DFT results

- Rb4HClBr2 (P2/m), -3% [001] uniaxial strain, lateral dimensions fixed: HSE06 (remark: without LO-TO splitting) highest Γ-point phonon frequency 478 cm^-1
- BaSr2MgSi2O8 (P-3m1): r2SCAN lowest zone-centre optic mode frequency (negative when imaginary) 72.72 cm^-1
- Ca4TeSBr2 (P2/m): PBEsol+D3(BJ) computed E_gap 0.0 eV
- Zn2MgAl2 (I4/mmm): PBEsol (ρλ)_c 24.32 10⁻¹⁶ Ω m²
- Ti2HgCl4 (C2/m), at a pressure of 1 GPa: LDA computed minimum direct energy gap 0.249 eV
- Ni2SiO4 (Fd-3m), +1.6% biaxial strain in the (110) plane, other dimensions held: r2SCAN lowest zone-centre optic mode frequency (negative when imaginary) 156.5 cm^-1
- FeGaSn (F-43m): r²SCAN-L (remark: not the ground state; doubtful) density of states N(E) averaged over approximately E_F ± 0.2 eV 1.001 states/eV per atom, ⟨v_F⟩ 3.776 10⁵ m/s
- Hf3Ge3N8 (R-3m): HSE12s+SOC computed E_gap 0.7 eV
- Ti3Au (P4/mmm), +2% biaxial strain in the (001) plane: EAM (force field) (remark: doubtful: it relaxed to a cell whose proportions differ from the given one's by over 8%) strain energy per atom 2.577 meV per atom, average in-plane stress (tensile positive) 1.075 GPa
- GaB4P4Sb (Imm2): HISS (remark: doubtful) computed E_gap 0.7 eV
- D022 VPt3: WC density of states N(E) averaged over approximately E_F ± 0.2 eV 0.936 states/eV per atom, ⟨v_F⟩ 3.075 10⁵ m/s, spin polarisation near the Fermi level 29.12 %, maximum local spin moment 0.574 Bohr magnetons [experiment: VPt3 (phase not stated): ordered moment 1 μB (for V, 1.7 K, atomically ordered)]
- Zr2NbTiSi4 (Pm): PBEsol lowest zone-centre optic mode frequency (negative when imaginary) 150.6 cm^-1, electron-phonon coupling strength λ 0.366, electronic mean free path ℓ at 300 K 6.442 nm
- NaBiHf2O6 (Imm2), -2% uniaxial strain along [001]: HSE06 lowest zone-centre optic mode frequency (negative when imaginary) 32.48 cm^-1
- Cu2Sc2S3Te (C2): PBEsol electron effective mass 0.56 mₑ
- Au2CrO2 (P-3m1): PBEsol+U magnetic moment 0.5 μB per atom
- rutile germanium(IV) oxide, [001], [110] shear strain component = +1.5%: PBEsol strain energy per atom 0.939 meV per atom, tangential stress 2.127 GPa